- Pd6GaAs [P4/mmm]: DFT-r2SCAN (remark: metallic, and in good metals electrons carry most of the heat) bulk modulus divided by modulus of rigidity 3.75, vl 4.65 km/s, shear-wave speed cs 2.06 km/s, average sound speed v_avg 2.33 km/s, Debye temperature θD 282 K, theoretical minimum κL 0.81 W/m-K
- Y12Ni6Ge [Im-3]: DFT-r2SCAN (remark: metallic, and in good metals electrons carry most of the heat) bulk modulus divided by modulus of rigidity 2.41, vl 4.13 km/s, shear-wave speed cs 2.13 km/s, average sound speed v_avg 2.39 km/s, Debye temperature θD 247 K, theoretical minimum κL 0.57 W/m-K
- Ba3ZnGa2 [Cmmm]: DFT-r2SCAN (remark: metallic, and in good metals electrons carry most of the heat) bulk modulus divided by modulus of rigidity 1.58, vl 3.03 km/s, shear-wave speed cs 1.78 km/s, average sound speed v_avg 1.97 km/s, Debye temperature θD 181 K, theoretical minimum κL 0.35 W/m-K
- La2Ir4SnSi3 [P-4m2]: DFT-r2SCAN (remark: metallic, and in good metals electrons carry most of the heat) bulk modulus divided by modulus of rigidity 2.50, vl 4.81 km/s, shear-wave speed cs 2.46 km/s, average sound speed v_avg 2.75 km/s, Debye temperature θD 310 K, theoretical minimum κL 0.77 W/m-K